{"compound": "InGaZnO4 (amorphous, quench rate = 3 K/ps)", "system": "O atom (bonded to 2 In, 1 Ga and 1 Zn at 1.88 to 2.51 Å), defect-free, quenched sample 5", "method": "HSE06 on r2SCAN geometries", "remark": "such values missed their lab check; a learned potential made the glass", "¹⁷O QCC (C_Q) [MHz]": -2.29}
{"compound": "pristine copper (111) substrate", "system": "C atom (bonded to 3 H and N; one of 2 alike) of intact adsorbed HNMe2, coverage 1.14 per nm²", "method": "RPBE ΔSCF on r2SCAN+rVV10 geometries", "remark": "its lab check passed, but had no case like this", "C 1s core-electron binding energy (CEBE) from E_F on a scale anchored to one measured line [eV]": 285.82}
{"compound": "Sb substituting for Si at the coincidence interface of tetragonal MoSi2(110) with Ti-terminated TiN(111)", "system": "one solute atom per 0.71 nm², matched at 4:9 surface cells, rotated by 0.1°, TiN strained by 0.9% and 0.6%", "method": "DFT (r2SCAN)", "remark": "not checked against measurements; an idealized interface, with no sites tried inside the TiN", "energy change on moving the solute from a substitutional site in bulk MoSi2 to the most stable segregation site [eV]": -0.56}
{"compound": "amorphous SiO2 on amorphous InGaZnO4", "system": "In atom (bonded to 4 O at 1.95 to 2.19 Å; 3.0 Å from the defect's centre; 0.4 Å into the amorphous SiO2 from the interface) at an O vacancy with added F (charge +1; 1.3 Å into the amorphous InGaZnO4 from the interface) in a stack", "method": "HSE06 ΔSCF", "remark": "atoms' shifts narrowly missed their lab check; one small model of the interface; includes a wider rearrangement of the stack", "In 3d CLS vs. the same atom with the defect absent [eV]": 0.91}
{"compound": "amorphous phase of In-Ga-Zn-O with 2:1:2 cation stoichiometry", "system": "O atom (bonded to 2 In, 1 Ga and 1 Zn; 3.47 Å from the defect) at interstitial H (charge -1; as a hydroxyl; nearest metals Ga at 2.3 Å, In at 2.4 Å, In at 2.6 Å, Zn at 2.7 Å and In at 2.9 Å)", "method": "LAK on r2SCAN geometries", "remark": "such values missed their lab check; a learned potential made the glass; metals trap two of the electrons, and in HSE06 such forms are almost never as stable as charge +1", "¹⁷O QCC (C_Q) [MHz]": -2.88}
{"compound": "diamond cubic Si", "system": "Nb_Si center, net spin 1 μB at charge 0 and 2 μB at charge -1", "method": "DD-r2SCAN", "remark": "such values missed their lab check", "E_em for electron capture at q = 0 (vertical, if radiative) [eV]": 0.53, "vertical absorption energy for exciting an electron from the defect at charge -1 to the conduction band [eV]": 0.60, "vertical emission energy for radiative capture of a hole by the defect in charge state -1 [eV]": 0.55, "vertical photoionization energy for hole emission from charge state 0 [eV]": 0.61}
{"compound": "gas-phase NbI5···AlH3 adduct formed prior to ligand exchange to NbHI4 and AlH2I", "system": "singlet", "method": "r2SCAN-D4//ωB97X-D3(BJ)", "remark": "not checked against measurements", "ΔH(298 K) relative to separated reactants [kJ mol⁻¹]": -42.4}
{"compound": "cubic GaP", "space_group": "F-43m, No. 216", "system": "(111) coherent twin boundary, a rotation twin, under 2% tensile biaxial strain in the plane", "method": "HSE06 on r2SCAN geometries", "remark": "not checked against measurements", "fault energy per unit area [mJ/m²]": 24.9}
{"compound": "substitutional Na on the Ta site in amorphous Ru37Ta37N26", "system": "mean over sites", "method": "DFT (r2SCAN)", "remark": "not checked against measurements; a learned potential made the glass; some hops end in hardly any well; only 2 sites gave a value; sites were chosen for an easy hop of the host's atom", "migration barrier into a neighboring Ta vacancy [eV]": 0.44, "excess activation energy of vacancy-mediated hopping over Ta's own (hop barrier difference less vacancy binding) [eV]": -0.59}
{"compound": "aqueous H2S", "system": "singlet; ligand, in any protonation state: sulfide", "method": "B3LYP-D4/C-PCM with no outer waters", "largest harmonic vibrational wave number ν̃ [cm^-1]": 2672}
{"compound": "β-Si3N4(0001) with 6.0 NH2 and 6.0 NH per nm²", "system": "reaction N-H* + AlMe3 → N-AlMe2* + CH4 (first ligand exchange), 1.50 nm² cell", "method": "ωB97M-V//r2SCAN+rVV10 with a CCSD(T) cluster correction", "remark": "not checked against measurements", "E_ads of the unreacted molecule (negative = bound) [eV]": -1.50, "overall reaction energy, from separated reactants to separated products [eV]": -1.39, "energy of the adsorbed products relative to the separated reactants, before desorption [eV]": -1.55, "desorption energy of the gas-phase product [eV]": 0.16}
{"compound": "MoCl5 + CH3CH(CH3)OH → Mo(CH3CH(CH3)O)Cl4 + HCl (protonolysis, gas phase)", "method": "r2SCAN-D4//ωB97X-D3(BJ)", "remark": "the same calculation in ωB97M-V missed its lab check on activation energies", "298 K activation enthalpy for the doublet channel measured from the separated-reactant asymptote [kJ mol⁻¹]": -22.2}
{"compound": "gas-phase reaction InMe2Cl + H2O → InMe2(OH) + HCl", "method": "ωB97M(2)//PBE0-D3(BJ)", "remark": "not checked against measurements", "reaction enthalpy change, ΔH_rxn (298 K) [kJ mol⁻¹]": 90.7}
{"compound": "amorphous phase of In-Ga-Zn-O with 3:1:1 cation stoichiometry", "system": "In atom (bonded to 5 O; to 6 O without the defect; 3.87 Å from the defect) at an O vacancy (charge 0; the missing O was bonded to 3 In; nearest metals In at 1.7 Å, In at 2.0 Å, In at 2.6 Å, Zn at 3.3 Å and In at 3.6 Å)", "method": "HSE06 on r2SCAN geometries", "remark": "such values missed their lab check, which had only other elements; a learned potential made the glass", "C_Q(¹¹⁵In) [MHz]": -371}
{"compound": "cubic C", "space_group": "Fd-3m, No. 227", "system": "Ir_C center, charge +1, no free-carrier scattering, 1e20 defects/cm³, 300 K, relaxation-time approximation", "method": "PBEsol (partly with r2SCAN force constants) + T-matrix and Boltzmann transport", "remark": "the same calculation in r2SCAN missed its lab check on dopants that give free carriers; from a small supercell, whose images affect the defect strongly", "phonon frequency at 50% cumulative lattice thermal conductivity [THz]": 14, "phonon mean free path at 50% cumulative thermal conductivity [nm]": 140}
{"compound": "ion-pair dissociation of gaseous AuBr into Au⁺ and Br⁻ by electron impact", "method": "CCSD(T)//ωB97X-D3(BJ)", "remark": "not checked against measurements", "0 K thermochemical threshold energy [eV]": 8.47}
{"compound": "elementary step CoH(PF3)4* + H* → Co(PF3)4* + H2* on Al/Co-terminated CoAl(110)", "method": "rev-vdW-DF2", "remark": "this method missed its lab check; only an estimate, as no saddle converged", "transition-state energy relative to the separately adsorbed reactants [eV]": 0.68}
{"compound": "clean (110) surface of tungsten", "system": "tricarbonyl(2,3-dimethylbutadiene)ruthenium adsorbed, 1.13 nm² cell", "method": "optB88-vdW//r2SCAN+rVV10", "remark": "not checked against measurements", "E_ads of the molecule (negative = bound) [eV]": -4.75}
{"compound": "reaction Rh(CH3CH(CH2)CH3)(PF3)2* → Rh(CH3C(CH2)CH3)(PF3)2* + H* on Al/Rh-terminated RhAl(110)", "method": "r2SCAN+rVV10//rev-vdW-DF2", "remark": "the same calculation in rev-vdW-DF2 missed its lab check; further bonds break past the saddle", "transition-state energy relative to the adsorbed reactant [eV]": 0.57}
{"compound": "gas-phase dissociative electron attachment e⁻ + Rh(acac)(CO) → Rh(CO)⁻ + acac", "system": "acac: acetylacetonato", "method": "ωB97M-V//ωB97X-D3(BJ)", "remark": "not checked against measurements", "0 K thermochemical threshold energy [eV]": 2.47}
{"compound": "loss of one H atom from adsorbed NH2 to the Ni(111) surface, leaving NH* and H*", "method": "harmonic transition-state theory on rev-vdW-DF2", "remark": "this method missed its lab check on barriers", "log10 of the rate constant of the forward reaction in s⁻¹ at 200 °C": 7.2, "log10 of the rate constant of the forward reaction in s⁻¹ at 300 °C": 8.2, "log10 of the rate constant of the forward reaction in s⁻¹ at 400 °C": 9.0, "log10 of the reverse rate constant in s⁻¹ at 300 °C, per site at unit coverages": 4.2}
{"compound": "CdI2-type HfS2", "system": "H_i center", "method": "r2SCAN+rVV10 with HSE06 band edges", "most positive stable charge [e]": 1, "lowest stable charge state [e]": -1}
{"compound": "Ir(111) with one fcc-bound O atom per four top-layer Ir atoms (2×2 periodicity)", "system": "Si atom (bonded to 2 H and 2 Cl) of intact adsorbed SiH2Cl2, coverage 0.98 per nm²", "method": "r2SCAN+rVV10", "remark": "at best metastable, as a reacted form is lower", "Si-H bond length (min) [Å]": 1.47, "maximum Si–H bond length [Å]": 1.55, "internuclear distance of the silicon-chlorine bond [Å]": 2.02, "height h above the top non-H atom of the adsorbate-free slab [Å]": 2.0}
{"compound": "gas-phase ligand-exchange reaction WCl6 + Al(CH3)3 → W(CH3)Cl5 + Al(CH3)2Cl", "method": "r2SCAN-D4//ωB97X-D3(BJ)", "remark": "not checked against measurements", "activation enthalpy ΔH‡ at 298 K for the singlet pathway from isolated reactants [kJ mol⁻¹]": 64.4}